Calculated properties

Calculations on C(B)-N(B) in hexagonal BN (at the measured lattice, charge 0, spin 1/2, about C1 symmetry, nucleus: B with 3 N at 1.46 to 1.48 Å, 2.5 Å from the atom with the most spin) with DD-PBE0 on HSE06 geometries yield a ¹¹B Fermi contact term A_iso of 13.5 MHz, an axial part b of the boron-11 hyperfine tensor (where A∥ = a + 2b) of 3.05 MHz, a CQ(¹¹B) of 3.32 MHz and a Voronoi spin population of the atom of 0.046 electrons.